First-principles data

We ran TASK on interstitial H near the HfO₂/GaAs(001) interface, the GaAs being Ga-terminated (0.1 Å into the amorphous HfO2 from interface 2, the lower cation-terminated (001) face of GaAs against HfO2, bonded to 1 O at charge +1, bonded to 1 Ga + 1 Hf at charge -1) (remark: one site in one model; shallow levels aren't counted) and found that its stable charge with the Fermi level at the VBM of GaAs is 1 e and its stable charge with the Fermi level at the CBM of GaAs is -1 e.

We ran r²SCAN on a near-interfacial As vacancy in the Al₂O₃/GaAs(001) heterostructure (Ga-terminated substrate) (at 1.7 Å into GaAs off interface 1, the cation-terminated GaAs (001) upper face bordering Al₂O₃, with bonds to 4 Ga) (remark: one site in one model; shallow levels aren't counted; the defect moves or rebonds away from this site; includes a wider rearrangement of the stack; a lower state of another sort isn't counted) and found that its stable charge with the Fermi level at the VBM of GaAs is 1 e and its stable charge with the Fermi level at the CBM of GaAs is -3 e.